Simulation summary

crystal & system & theory & remark & ε(0/-1) − E$_{VBM}$, a-In$_{2}$O$_{3}$ [eV] \\
\hline
In on Hf's site near the interface of amorphous HfO2 on amorphous In2O3 & 5.4 Å into the amorphous HfO2 from interface 1, at a site bonded to 7 O & HISS & one site in one model; a metastable level in HSE06; the same calculation in HSE06 missed its lab check & 1.15 \\